DFT results

tetragonal Pt5Pd2Mg in #139 / r2SCAN meta-GGA / computed band gap including spin-orbit coupling 0.00 eV